{"formula": "SnSi5C6", "sg": "Pmm2", "case": "neutral Si-on-C antisite (SiC) (site 1 of 4), 48-atom cell, from the pure elements", "xc": "DFT-r2SCAN", "E_f [eV]": 3.9}
{"formula": "CoGaGe", "sg": "Pnma", "xc": "DFT-PBEsol", "E_form [eV per atom]": -0.2}
{"formula": "In3TiSn2O6", "sg": "C2/m", "xc": "DFT-r2SCAN", "D(E) averaged from about 0.4 eV below to about 0.4 eV above EF [states/eV per atom]": 0.170, "GH [GPa]": 43.05, "Young's modulus E in the Hill approximation [GPa]": 115.4, "largest local spin magnetic moment μ_spin [Bohr magnetons]": 0.712, "mixing energy relative to InSnO2 and InTiO2 in the R-3m structure [meV atom⁻¹]": -57.53, "Hill-averaged Poisson ratio": 0.341}
{"formula": "AuNi5Te8", "sg": "I-4m2", "xc": "PBEsol+DMFT", "highest long-lived on-site d-electron moment in the paramagnetic (PM) phase [Bohr magnetons]": 0.102, "largest instantaneous d-shell magnetic moment [Bohr magnetons]": 1.016}
{"formula": "Ag3Al5", "sg": "P2/m", "case": "neutral Al vacancy (next to 5 Ag and 7 Al), 32-atom cell", "xc": "r²SCAN+SOC", "D(E) averaged from about 0.4 eV below to about 0.4 eV above EF [states/eV per atom]": 0.315}
{"formula": "V2Cl3Br3", "sg": "P-62m", "case": "Ti substituting for V, 16.7% Ti", "xc": "rev-vdW-DF2", "D(E) averaged from about 0.4 eV below to about 0.4 eV above EF [states/eV per atom]": 0.603, "degree of spin polarisation around EF [%]": 77.09, "cell spin magnetic moment [Bohr magnetons]": 9.008, "largest local spin magnetic moment μ_spin [Bohr magnetons]": 1.842}
{"formula": "CaEuPBr", "sg": "P2/m", "xc": "MACE-MPA-0 (machine-learned potential)", "mean atomic volume [Å³ per atom]": 29}
{"formula": "HfNbMnCo", "sg": "F-43m", "case": "(110) surface, 6.5 Å film", "xc": "DFT-PBEsol", "magnetization M [μ_B/atom]": 0.2}
{"formula": "Ir3Zn2Ga", "sg": "Cmmm", "case": "(010) surface, 12.7 Å film", "xc": "OFR2", "electron work function [eV]": 5.0}
{"formula": "In2SnGeTe4", "sg": "P2/m", "case": "Bi substituting for Te (next to 2 Ge, 3 In and 1 Sn), 12.5% Bi", "xc": "r²SCAN+SOC", "D(E) averaged from about 0.4 eV below to about 0.4 eV above EF [states/eV per atom]": 0.405}
{"formula": "LaAt3", "sg": "Cmcm", "case": "free-standing 2D crystal, 1 layer", "xc": "DFT (LDA)", "E_form [eV per atom]": -1.5}
{"formula": "BaZn2Al", "sg": "R-3m", "xc": "DFT-HSE06", "D(E) averaged from about 0.2 eV below to about 0.2 eV above EF [states/eV per atom]": 0.525, "average electron speed at the Fermi level [10⁵ m/s]": 6.005}